DFT results

BaPbCl2F2 in P4mm by r²SCAN+rVV10 => average volume per atom 21.4 Å3/atom